Within DFT (LDA), a 2D form of Ga6TeSe5 (remark: doubtful: it includes the strain energy of another functional's geometry) is found to have a mixing energy relative to isostructural GaSe and GaTe sheets of 5.887 meV/atom.
A 2D form of Ga2TeSe was studied in CHGNet 0.3.0 (machine-learned potential) (remark: doubtful: the cell and its end members may not have kept one structure), where its mixing energy relative to isostructural GaSe and GaTe sheets equals 11.08 meV/atom.
Within DFT (LDA), a sheet of Ga6Te5Se (remark: doubtful: it includes the strain energy of another functional's geometry) is found to have a mixing energy relative to isostructural GaSe and GaTe sheets of 5.620 meV/atom.